DFT results

Formula  Space group  Method  Result
Au5Ge  R32  r2SCAN  cell volume per atom 17.6 A^3/atom
Pd8Ag3  C2/m  EAM (force field)  K_0 169 GPa